First-principles data

ScRhIrSi₂ (space group I-4m2) was studied in r²SCAN, where its root mean square Fermi speed equals 0.53 ×10⁶ m/s, its coupling weighted logarithmic mean phonon energy equals 20 meV, its coupling weighted root mean square phonon energy equals 28 meV, its lambda times mean square phonon energy equals 270 meV², its phonon energy below which half of lambda lies equals 18 meV and its highest phonon energy equals 67 meV.
Within HSE06 + spin-orbit coupling, conduction-band electrons in Zn₂NBr (space group Pna2₁) is found to have a Seebeck coefficient at 900 K (doping 1e+18 per cm³) of -454 μV/K, a Seebeck coefficient at 900 K (doping 1e+19 per cm³) of -261 μV/K and a Seebeck coefficient at 900 K (doping 1e+20 per cm³) of -99 μV/K.
Within HSE06 + spin-orbit coupling, holes in ZrSnTe (space group P4/nmm) is found to have a Seebeck coefficient at 900 K (doping 1e+18 per cm³) of 23 μV/K, a Seebeck coefficient at 900 K (doping 1e+19 per cm³) of 23 μV/K, a Seebeck coefficient at 900 K (doping 1e+20 per cm³) of 29 μV/K and a Seebeck coefficient at 900 K (doping 1e+21 per cm³) of 50 μV/K.
Within r2SCAN+U and HSE06, KNiAl2(PO4)3·2H2O (space group C2/c) is found to have a static dielectric constant of 7.2.
CaBi₂PdO₆ (space group R3) was studied in r2SCAN + spin-orbit coupling (remark: The undoped crystal's own electrons and holes change the coefficient by 10 μV/K or more up to 10¹⁸ per cm³ at 900 K, and the second set's often at heavier doping and lower temperature too. Those values hang on the gap, and on giving electrons and holes the same relaxation time. r2SCAN usually makes a gap too narrow. HSE06 gives these bands a gap of 2.23 eV), where its undoped conductivity over relaxation time (600 K) equals 3e-05 ×10¹⁸ per Ω m s and its undoped conductivity over relaxation time (900 K) equals 0.0036 ×10¹⁸ per Ω m s.
CaZnSn (space group P6₃mc) was studied in r²SCAN, where its mean linear thermal expansion (100 K) equals 14.9 ppm/K, its mean linear thermal expansion (200 K) equals 18.5 ppm/K, its mean linear thermal expansion (300 K) equals 19.3 ppm/K, its mean linear thermal expansion (400 K) equals 19.6 ppm/K and its mean linear thermal expansion (500 K) equals 19.8 ppm/K.
Within r2SCAN+rVV10 and r2SCAN, luzonite-type In₀.₂₅Ga₀.₇₅As is found to have an electron Frohlich coupling of 0.055, an electron polaron binding of 1.8 meV, an electron polaron mass of 0.043 m_e, a hole Frohlich coupling of 0.169, a hole polaron binding of 5.6 meV and a hole polaron mass of 0.45 m_e.
Ir2Si (space group Pnma) was studied in r²SCAN, where its plasma energy equals 3.3 eV, its root mean square Fermi speed equals 0.35 ×10⁶ m/s, its states of both spins at Fermi level equals 0.44 per eV per atom, its electron phonon coupling lambda equals 0.47, its transport electron phonon coupling equals 0.44 and its phonon energy below which half of the transport coupling lies equals 14 meV.
Within r²SCAN, ordered CuTe₀.₅S₁.₅ (space group Cc) is found to have an elastic constant (C11) of 103 GPa, an elastic constant (C12) of 42.3 GPa, an elastic constant (C13) of 26.7 GPa, an elastic constant (C22) of 103 GPa, an elastic constant (C23) of 33.1 GPa and an elastic constant (C33) of 90.8 GPa.
LaCoSi₃ (space group I4mm) was studied in r²SCAN, where its superconducting gap equals 0.060 meV, its London penetration depth equals 61 nm, its coherence length equals 1300 nm, its Sommerfeld coefficient with phonon enhancement equals 6.1 mJ/(K² mol of formula units), its states of both spins at Fermi level equals 0.37 per eV per atom and its plasma energy equals 3.8 eV.
Sr₃LaMnCrO₈ (space group Amm2) was studied in r2SCAN+U, where its rms displacement at 298 K (Mn, a) equals 0.050 Å, its rms displacement at 298 K (Mn, b) equals 0.051 Å, its rms displacement at 298 K (Mn, c) equals 0.060 Å, its rms displacement at 298 K (Cr, a) equals 0.052 Å, its rms displacement at 298 K (Cr, b) equals 0.051 Å and its rms displacement at 298 K (Cr, c) equals 0.061 Å.
Within r2SCAN + spin-orbit coupling, CaB6 (space group Pm-3m) (remark: The undoped crystal's own electrons and holes change the coefficient by 10 μV/K or more up to 10²⁰ per cm³ at 300 K, up to 10²⁰ at 600 K and up to 10²⁰ at 900 K, and the second set's often at heavier doping and lower temperature too. Those values hang on the overlap, and on giving electrons and holes the same relaxation time. r2SCAN can close a real gap. HSE06 gives these bands a gap of 0.37 eV) is found to have a undoped conductivity over relaxation time (300 K) of 5.9 ×10¹⁸ per Ω m s, a undoped conductivity over relaxation time (600 K) of 11 ×10¹⁸ per Ω m s and a undoped conductivity over relaxation time (900 K) of 17 ×10¹⁸ per Ω m s.